| Formula | Symmetry | System | Functional | Average nearest-neighbor distance [Å] | Average of the 3 shortest interatomic distances from the Br site [Å] |
|---|---|---|---|---|---|
| NbCdBr4 | C2/m | using the NbCdI4 cell parameters | r²SCAN+D3(BJ) | 2.685 | 2.847 |